Calculated properties

At the MACE-MPA-0 (machine-learned potential) level, Ti2Au3 [P4/nmm] shows a bulk modulus K of 160 GPa.

At the PBEsol+SOC level, Fe7GaAl4 [P-3m1] shows a computed band gap E_g of 0.0 eV.

At the HSE06 level, a (100) slab of BaRh2Zn2 [I4/mmm] (film thickness 6.7 Å) (remark: doubtful: it includes the strain energy of another functional's geometry) shows a surface energy γ of 1.1 J/m^2.

At the TM level, a neutral V(Ge) center (next to 2 Ge, 2 Ir and 4 Ni) in IrNiGe2 [Pmc21] (32-atom cell, μ_i = μ_i(pure element)) (remark: doubtful: it includes the strain energy of another functional's geometry) shows a defect formation energy of 3.4 eV.

According to PBEsol, Cd2OSe [I-42d] has a formation energy of -0.8 eV atom⁻¹.

At the r2SCAN level, a (100) slab of Li4CuNBr2 [Immm] (film thickness 7.3 Å) shows a ⟨d_NN⟩ of 2.064 Å, a film thickness (nucleus to nucleus) of 6.077 Å and a closest atom–atom distance of 1.751 Å.

At the r2SCAN level, a Co(Si) center (site 3 of 5) in ordered Sn0.2Si0.8 [I-4m2] (12.5% Co doping) shows an a of 3.955 Å, a lattice parameter c of 27.97 Å, a mean dopant–neighbour distance over the 4 closest atoms of 2.332 Å and a per-atom volume change ΔV/V_0 of -3.648 %.

According to PET-OMat-S (machine-learned potential), BaHfAs2 [P63/mmc] has a c44 of 49.14 GPa, a Poisson's ratio (Voigt–Reuss–Hill average) of 0.259, a polycrystalline longitudinal sound velocity of 3.947 km/s, a polycrystalline transverse sound velocity of 2.250 km/s and an elastic Debye temperature θ_D of 248.8 K.

According to PBEsol, Sc2HfRu3 [P4/mmm] has a mean density of states in a window of roughly ±0.4 eV centred on E_F of 0.711 states/eV per atom.

According to r2SCAN, Al substituting for Ge (site 1 of 5) in Ti4GaGe7 [C2] (1 in 28) has a mean density of states in a window of roughly ±0.4 eV centred on E_F of 0.293 states/eV per atom.

According to r2SCAN, a (10-11) slab of Mo6Ni7 [R-3m] (film thickness 12.1 Å) has a ⟨d_NN⟩ of 2.428 Å, a film thickness (nucleus to nucleus) of 11.43 Å and a closest atom–atom distance of 2.312 Å.

According to PBEsol, a (010) slab of ordered Sc0.75Ga0.25N [C2/m] (film thickness 7.8 Å) has a valence band maximum below the vacuum level of 3.6 eV.

At the HSE06 level, a (10-10) slab of Fe2Co [P-3m1] (film thickness 10.3 Å) shows a computed band gap E_g of 0.0 eV.

According to HSE06, a (100) slab of silver aluminum telluride (AgAlTe2) [Pmn21] (film thickness 8.8 Å) has a valence band maximum below the vacuum level of 5.8 eV.

According to HSE06, a (101) slab of RuRh4Al5 [P4/mmm] (film thickness 5.8 Å) has a mean density of states in a window of roughly ±0.2 eV centred on E_F of 0.351 states/eV per atom.

At the r2SCAN level, Ti5Ru4Al [P4/mmm] shows a formation energy of -0.7 eV atom⁻¹.

According to HSE06, a (11-20) slab of Sc2PBi [P63/mmc] (film thickness 5.7 Å) (remark: doubtful: it includes the strain energy of another functional's geometry) has a surface energy γ of 1.2 J/m^2.

At the r²SCAN+SOC level, a (001) slab of Pd8AuIn2 [Immm] (film thickness 6.0 Å) shows a vacuum work function of 4.7 eV.

At the r2SCAN level, a (010) slab of ZrNbNiP [P21/m] (film thickness 3.6 Å) shows a vacuum work function of 3.4 eV.

At the r2SCAN level, Ba2Ge2AsP3 [C2] (remark: doubtful) shows an electron effective mass m* of 0.35 m₀.

According to r2SCAN, a neutral C(i) center in CoNi7 [P-6m2] (calculated in a cell of 24 atoms) has a mean density of states in a window of roughly ±0.4 eV centred on E_F of 1.228 states/eV per atom, a spin polarization around the Fermi energy of -72.80 % and a maximum local spin moment of 2.053 Bohr magnetons.

At the revTPSS level, a neutral Sb vacancy (site 2 of 4) in a sheet of Sb4SSeTe4 (20-atom cell, from the pure elements) (remark: doubtful: it includes the strain energy of another functional's geometry) shows a defect formation energy of 1.5 eV.

According to r2SCAN, Ba3MnSb2O6 [P-3m1] has a computed band gap E_g of 0.0 eV.

According to rev-vdW-DF2, a 2D sheet of BiSb3Se4Te2 [Cm] (layer count 2) has a valence band maximum below the vacuum level of 5.5 eV.